Computed values

Compound & Case & Method & Slab HOMO energy vs. vacuum after reaction (any gas-phase product removed) [eV] & Slab ε$_{LUMO}$ referenced to the vacuum level (after the step, any evolved gas removed) [eV] & Change in slab dipole per cell along the outward normal from before to after the step, once any volatile product has left [e Å] \\
\hline
α-cristobalite SiO2(101) with 4.9 single silanols per nm² & reaction O-H* + Si(OEt)4 + H2O → O-Si(OEt)3* + EtOH + H2O (first ligand exchange), 1.63 nm² cell & r²SCAN+rVV10 & -7.07 & -0.90 & 0.62 \\